DFT results

We ran DFT (r2SCAN) on the (10-11) surface of Fe$_6$Ge$_6$Mn (P6/mmm) (slab thickness = 11.3 Å) (remark: doubtful) and found that its electron work function is 4.50 eV.